{"formula": "CuAcSbH", "sg": "P3m1", "xc": "r²SCAN", "average Bader charge of Ac [e]": 1.82, "average Bader charge of Cu [e]": -0.12, "average Bader charge of Sb [e]": -1.13, "average Bader charge of H [e]": -0.57}